When CSi5 (P3m1) is calculated with DFT (LDA), the cell volume per atom is 16.1 A^3/atom. We ran revPBE on Cs3Bi2 (C2/c) (+1% uniaxial strain along [100], other dimensions held) and found that its electronic density of states near the Fermi level (within about 0.2 eV) is 1.182 states/eV per atom. We ran PET-MAD-S 1.6 (machine-learned potential) on Al$_5$P$_3$As$_2$ (I$\bar{4}$m2) and found that its compression modulus is 74 GPa. When NaYOS (Pmm2) is calculated with DFT (PBEsol), the G$_{VRH}$ is 7.20 GPa, the Hill Young's modulus E$_H$ is 20.13 GPa, the Hill-averaged Poisson ratio is 0.398, the polycrystalline longitudinal elastic wave velocity v$_l$ is 3.779 km s⁻¹ and the polycrystalline transverse sound velocity is 1.558 km s⁻¹. We ran PET-OMat-S (machine-learned potential) on TiSi (Fm$\bar{3}$m) and found that its cell volume per atom is 16.5 A^3/atom. When Sc$_4$AlN$_5$ (Immm) (biaxially strained by +4.5% in the (001) plane, cell otherwise fixed) is calculated with HSE03, the calculated band gap E$_g$ is 1.11 eV. We ran DFT (PBEsol) on Ga2Al4As3Sb3 (Cm) (+1.5% biaxial strain in the (100) plane) and found that its directionally averaged hole effective mass (harmonic mean) is 0.126 m₀, its E$_{strain}$ is 3.186 meV/atom and its mean biaxial stress (tension positive) is 1.323 GPa. We ran DFT (r2SCAN) on SnWO$_5$ (Cc) (uniaxial [010] strain of -2%) and found that its a-axis lattice constant is 13.08 Å, its lattice parameter b is 4.752 Å, its unit cell dimension c is 5.568 Å, its calculated density is 7.609 g/cc, its avg. NN distance r$_{NN}$ is 1.874 Å and its shortest Sn–X distance (X in the first shell) is 1.945 Å. We ran r2SCAN+rVV10 on NbReS2Te2 (P-6m2) (at 4 GPa) and found that its calculated band gap E$_g$ is 0.00 eV. We ran PW91 on Zr2V2WRe (C2/m) (remark: doubtful: it includes the strain energy of another functional's geometry) and found that its formation energy from the elements is -0.24 eV atom⁻¹. When HfTiCl$_8$ (P2) is calculated with hybrid DFT (HSE06), the calculated band gap E$_g$ is 3.63 eV. When Cs$_2$AgSbBr$_6$ (Fm$\bar{3}$m) (at the lattice parameters of Cs$_2$AgSbI$_6$) is calculated with LAK, the directionally averaged hole effective mass (harmonic mean) is 0.668 m₀.